Simulation summary

crystal & space group & functional & result \\
\hline
Ru5Ir & Cm & DFT (r2SCAN) & main component V$_{zz}$ of the EFG tensor at Ir -2.07 ×10²¹ V/m²; electric field gradient asymmetry η at the iridium nucleus 0.12; Ir quadrupolar coupling constant C$_{Q}$ (absolute value) 40.8 MHz; highest ν$_{NQR}$(Ir) 20.4 MHz \\
NiPtTe2 & P3m1 & r2SCAN+rVV10 & main component V$_{zz}$ of the EFG tensor at Pt 8.13 ×10²¹ V/m²; electric field gradient asymmetry η at the platinum nucleus 0.05 \\
GeIrS$_{3}$ & P2$_{1}$/m, no. 11 & r2SCAN+rVV10 & main component V$_{zz}$ of the EFG tensor at Ir 9.35 ×10²¹ V/m²; electric field gradient asymmetry η at the iridium nucleus 0.64 \\
La2IrSn8 & P4/mmm & DFT (r2SCAN) & main component V$_{zz}$ of the EFG tensor at Ir 4.84 ×10²¹ V/m²; electric field gradient asymmetry η at the iridium nucleus 0.00 \\
MnGaIrO$_{6}$ & C2/c, no. 15 & r2SCAN+U & main component V$_{zz}$ of the EFG tensor at Mn -1.88 ×10²¹ V/m²; electric field gradient asymmetry η at the manganese nucleus 0.85; Mn quadrupolar coupling constant C$_{Q}$ (absolute value) 15.0 MHz; highest ν$_{NQR}$(Mn) 4.07 MHz \\
Pt$_{2}$AgZn & R$\bar{3}$m, no. 166 & DFT (r2SCAN) & main component V$_{zz}$ of the EFG tensor at Pt 11.7 ×10²¹ V/m²; electric field gradient asymmetry η at the platinum nucleus 0.00 \\
LaIrI & P$\bar{3}$m1, no. 164 & r2SCAN+rVV10 & main component V$_{zz}$ of the EFG tensor at Ir 15.2 ×10²¹ V/m²; electric field gradient asymmetry η at the iridium nucleus 0.00 \\
Pd$_{12}$AuIn$_{3}$ & P4/mmm, no. 123 & DFT (r2SCAN) & main component V$_{zz}$ of the EFG tensor at Au 1.06 ×10²¹ V/m²; electric field gradient asymmetry η at the gold nucleus 0.00; Au quadrupolar coupling constant C$_{Q}$ (absolute value) 14.0 MHz; highest ν$_{NQR}$(Au) 6.98 MHz \\
Ba$_{8}$Au$_{3}$Si$_{43}$ & R32, no. 155 & DFT (r2SCAN) & main component V$_{zz}$ of the EFG tensor at Au 2.29 ×10²¹ V/m²; electric field gradient asymmetry η at the gold nucleus 0.16; Au quadrupolar coupling constant C$_{Q}$ (absolute value) 30.3 MHz; highest ν$_{NQR}$(Au) 15.2 MHz \\
TlAuSe & Imma, no. 74 & r2SCAN+rVV10 & main component V$_{zz}$ of the EFG tensor at Au -46.7 ×10²¹ V/m²; electric field gradient asymmetry η at the gold nucleus 0.02; Au quadrupolar coupling constant C$_{Q}$ (absolute value) 618 MHz; highest ν$_{NQR}$(Au) 309 MHz \\
Rh$_{3}$IrZn & C2/m, no. 12 & DFT (r2SCAN) & main component V$_{zz}$ of the EFG tensor at Ir -5.84 ×10²¹ V/m²; electric field gradient asymmetry η at the iridium nucleus 0.54; Ir quadrupolar coupling constant C$_{Q}$ (absolute value) 115 MHz; highest ν$_{NQR}$(Ir) 60.4 MHz \\
YPd4Au2 & I4/mmm & DFT (r2SCAN) & main component V$_{zz}$ of the EFG tensor at Au -7.37 ×10²¹ V/m²; electric field gradient asymmetry η at the gold nucleus 0.00; Au quadrupolar coupling constant C$_{Q}$ (absolute value) 97.5 MHz; highest ν$_{NQR}$(Au) 48.8 MHz \\